First-principles data

Task: estimate the TASK on r²SCAN+rVV10 geometries result for a shorted capacitor of monoclinic (P21/c) Hf₀.₅Zr₀.₅O₂ (001) between O-ended RuO₂(100) electrodes (8 cation planes thick, ordered alloy, clamped to the polar phase's lattice, twofold axis a along the polar phase's long axis, rutile RuO2 strained to fit the film, abrupt single-domain model) (remark: not checked against measurements).
Answer: out-of-plane electric field in the film (magnitude) 0.0 MV/cm

Task: estimate the PBEsol on r²SCAN+rVV10 geometries result for FE HfO₂(001) (Pca2_1) between Si-terminated CoSi₂(001) plates with no voltage across them (8 cation planes in the film, lattice mismatch taken up by straining the CaF2-type CoSi₂, sharp-interface monodomain model, polarization relative to the cubic fluorite parent) (remark: not checked against measurements; the electrode is strained by up to 5.6%).
Answer: out-of-plane electric field in the film (negative if it opposes the polarization) 0.0 MV/cm

Q: What does PBEsol on r²SCAN+rVV10 geometries give for an orthorhombic (Pca2_1) ZrO₂(001) ferroelectric capacitor with Mo(110) electrodes at zero bias (8 cation planes thick, bcc Mo strained to fit the film, abrupt single-domain model, polarization counted from cubic fluorite, with 1/2 N added for each outermost cation at its top interface, polarized toward the top interface) (remark: not checked against measurements)?
A: The out-of-plane electric field in the film (negative if it opposes the polarization) is -2.5 MV/cm.

Q: What does TASK on r²SCAN+rVV10 geometries give for polar o-phase (Pca21) Hf₀.₅Zr₀.₅O₂(001) with TiC(110) top and bottom contacts shorted together (8 cation planes thick, ordered alloy, rock-salt TiC strained to fit the film, single domain, polarization counted from cubic fluorite) (remark: not checked against measurements; an electrode reconstructed; an interface reacted)?
A: The out-of-plane electric field in the film (negative if it opposes the polarization) is -3.9 MV/cm.

Q: What does r²SCAN+rVV10 give for a parallel-plate capacitor of wurtzite-type AlN(0001) with both Pd(001) plates grounded (8 cation planes in the film, lattice mismatch taken up by straining the fcc palladium, sharp-interface monodomain model) (remark: not checked against measurements)?
A: The out-of-plane electric field in the film (negative if it opposes the polarization) is -2.7 MV/cm.

Task: estimate the RPBE on r²SCAN+rVV10 geometries result for a parallel-plate capacitor of wurtzite-type Al₀.₇₅Y₀.₂₅N(0001) with both Mo(110) plates grounded (N = 8 cation planes, ordered supercell with zigzag chains of the less abundant cation, bcc Mo adapted to the film's in-plane lattice, single domain) (remark: not checked against measurements; the electrode is strained by up to 5.1%; an interface reacted).
Answer: out-of-plane electric field in the film (negative if it opposes the polarization) 3.9 MV/cm

Q: What does r²SCAN+rVV10 give for an orthorhombic (Pca2_1) HfO₂(001) ferroelectric capacitor with Cr(110) electrodes at zero bias (8 cation monolayers, bcc chromium epitaxially strained to the film, atomically sharp interfaces, single domain, P measured from cubic fluorite) (remark: not checked against measurements; the electrode is strained by up to 5.4%; sensitive to spin)?
A: The out-of-plane electric field in the film (negative if it opposes the polarization) is 0.8 MV/cm.

Task: estimate the PBEsol on r²SCAN+rVV10 geometries result for a monoclinic P21/c HfO₂ (001) film sandwiched between short-circuited Ir(110) electrodes (8 cation planes, film clamped to the polar phase's lattice, twofold axis a along the polar phase's long axis, fcc Ir strained to the film, abrupt single-domain model) (remark: not checked against measurements).
Answer: out-of-plane electric field in the film (magnitude) 0.0 MV/cm